HSE predicts that C8H8OS2 (P21) has a theoretical energy gap of 4.5 eV. r²SCAN+rVV10 predicts that C10H9N3O2S2 (P-1) has a cell volume per atom of 11 Å3/atom. r²SCAN predicts that TiMn2 (P63/mmc) has an interband imaginary permittivity ε″ at 3 eV of 21 and an interband imaginary permittivity ε″ at 5 eV of 8.8. r²SCAN predicts that GaZn4Ag3La2 (P-4m2) has a shortest Ag–Zn bond length of 2.57 Å, a shortest Zn–Ga bond length of 2.60 Å and a shortest La–Zn bond length of 3.34 Å.